Calculated properties

## the reaction CN* → C* + N* on Rh(111)
RPBE//rev-vdW-DF2 results
activation energy from the adsorbed reactant: 1.51 eV

## gas-phase dissociative ionization e⁻ + InMe3(PH3) → InMe3⁺ + PH3 + 2 e⁻
PBE0-D3(BJ)//ωB97X-D3(BJ) results
remark: not checked against measurements
minimum energy thermochemically required for the reaction at 0 K: 8.23 eV